NbReS3Se in P3m1, no. 156 | r2SCAN+rVV10 | density of electronic states g(E) within roughly 0.2 eV on either side of the Fermi level 0.698 states/eV per atom